First-principles data

Cr$_2$Te$_4$Zn (No. 227), (111) surface plane, top layer Zn, then 3 Te | r2SCAN+rVV10 | work function 5.70 eV
Ba$_2$Ir$_3$PdSb$_4$ (No. 115), (100) surface plane, top layer BaIrPdSb$_2$, then BaIr$_2$Sb$_2$ | r²SCAN | work function 3.71 eV
Bi$_{12}$O$_{20}$Y (No. 197), (111) surface plane, top layer Bi$_3$O$_7$, then 3 O | r²SCAN | work function 5.51 eV
CoBe5 (F-43m), (110) surface, ending in half a plane of Be over CoBe3 | r²SCAN | work function 4.57 eV
Ti3Mn2In (P4/mmm), (100) surface, ending in half a plane of Ti over Mn2In | r²SCAN | work function 3.55 eV
L12 GeNi$_3$, (110) surface plane, top layer 2 Ni, then NiGe | r²SCAN | work function 4.27 eV
In$_5$Y$_3$ (No. 63), (110) surface plane, top layer In, then Y | r²SCAN | work function 3.97 eV
CuLa$_2$RhZn$_4$ (No. 38), (001) surface plane, top layer a half layer of La, then La, 2 Zn and Rh | r²SCAN | work function 2.52 eV